DFT results

Q: What does DFT-r2SCAN give for the point defect Vac_Cu^{0} in CuFeS2 (copper iron disulfide) [I-42d]?
A: The M_tot(with vacancy) − M_tot(pristine) is 0.00 Bohr magnetons.

Q: What does DFT-r2SCAN give for the point defect Vac_Al^{0} in Al4Pd2Ni13Ta [P4_2/m]?
A: The M_tot(with vacancy) − M_tot(pristine) is 2.37 Bohr magnetons.

Task: estimate the DFT-r2SCAN result for a neutral S vacancy in Sr2Cu2ThS5 [C2/m].
Answer: M_tot(with vacancy) − M_tot(pristine) 0.00 Bohr magnetons

Q: What does r2SCAN+rVV10 give for the point defect Vac_Cd^{0} in Cd5Hg5Te2S8 [P2_1]?
A: The M_tot(with vacancy) − M_tot(pristine) is 0.00 Bohr magnetons.